Simulation summary

[r2SCAN meta-GGA] Ti8MnCu3 (P4/mmm): mean spins with what they induce (Mn) = 3.02 μB